1. amorphous Ga-Zn oxide (Ga:Zn = 1:1), O atom (bonded to 2 Ga and 1 Zn; 3.50 Å from the defect) at an O vacancy with one H 2.2 Å away (charge -1; as H on metal; the missing O was bonded to 1 Ga and 3 Zn; the metals nearest to the vacant site are Zn at 1.5 Å, Zn at 1.9 Å, Zn at 2.1 Å, Ga at 2.3 Å and Ga at 3.4 Å): HSE06 on r²SCAN geometries (remark: such values missed their lab check; a learned potential made the glass; the structure isn't a minimum in HSE06; metals trap two of the electrons) ¹⁷O NMR quadrupolar coupling parameter C_Q 6.03 MHz
2. amorphous oxide of In and Ga in the atomic ratio 1:5, O atom (bonded to 1 In and 2 Ga; 2.86 Å from the defect) at an O vacancy (charge 0; the missing O was bonded to 3 Ga; nearest metals Ga at 1.9 Å, Ga at 2.2 Å, Ga at 2.4 Å, Ga at 2.6 Å and Ga at 3.9 Å): LAK on r²SCAN geometries (remark: such values missed their lab check; a learned potential made the glass; the sign means little, as η is near 1) ¹⁷O NMR quadrupolar coupling parameter C_Q 5.35 MHz
3. amorphous In-Ga oxide (In:Ga = 1:2), O atom (bonded to 2 In and 2 Ga; 2.91 Å from the defect) at an O vacancy (charge 0; the missing O was bonded to 3 Ga; nearest metals Ga at 1.5 Å, Ga at 1.5 Å, Ga at 2.4 Å, Ga at 3.0 Å and Ga at 3.0 Å): LAK on r²SCAN geometries (remark: such values missed their lab check; a learned potential made the glass) ¹⁷O NMR quadrupolar coupling parameter C_Q 3.45 MHz